crystal	symmetry	functional	formation energy [eV per atom]
CuTaRuCo5	Pmm2	MACE-MPA-0 (machine-learned potential)	0.02